Computed values

We ran M11-L on I_S in 2H-TaS2 (1 of 16 replaced) (remark: doubtful: the cells may differ in a second way, such as a distortion that only some of them made, so their differences needn't come from the stated change) and found that its average DOS within approximately ±0.4 eV of the Fermi level is 0.504 states/eV per atom.
When tetragonal Al3Ru4B2 (P4/mmm, no. 123) is calculated with DFT-HSE06, the average DOS within approximately ±0.4 eV of the Fermi level is 0.152 states/eV per atom.